Compound & Space group & Case & Theory & Computed band gap [eV] & observed \\
\hline
ferroelectric LiNbO₃ & R3c & -1% isotropic strain within the (0001) plane & DFT-HSE06 & 5.04 & unstrained LiNbO3 (trigonal, R3c): band gap = 4.0 eV \\
trigonal AlSiCN & P3m1 & external pressure of 2 GPa & LAK & 4.37 & - \\
rhombohedral ordered AlAs₀.₂Sb₀.₈ & R3m & applied [0001]–[11-20] shear of +2.25% & DFT-PBEsol & 0.39 & - \\
cubic Cs₂CdSnBr₆ & Fm-3m & - & DFT-HSE06 & 1.92 & - \\
InGaAl2N4 & R3m & -3.6% biaxial strain in the (0001) plane, other dimensions held & SCAN+rVV10 & 1.29 & - \\
hexagonal ScAuO₂ & P6₃/mmc & - & DD-r2SCANH & 3.37 & - \\
cubic TiRhAs & F-43m & - & DFT (LDA) & 0.81 & - \\
trigonal LiRhS₂ & P-3m1 & - & DFT-HSE06 & 1.91 & - \\